intermetallic Rh2NiAl [P4/mmm] | DFT (PBEsol) (remark: doubtful: the average over energy may be far from the value at the Fermi level itself, and can even change the other way) | density of electronic states g(E) within roughly 0.4 eV on either side of the Fermi level: 1.004 states/eV per atom
γ-O5Ti3, Cd on the Ti site (Cd_Ti) (site 1 of 2), 1 in 12 | BEEF-vdW | density of electronic states g(E) within roughly 0.4 eV on either side of the Fermi level: 0.668 states/eV per atom